r2SCAN+rVV10 run on monoclinic Ag2MgSnS4 (Pc, no. 7) finished: energy of formation = -0.65 eV/atom
r2SCAN+rVV10 run on monoclinic Ba6IrO2 (C2/c, no. 15) finished: energy of formation = -1.28 eV/atom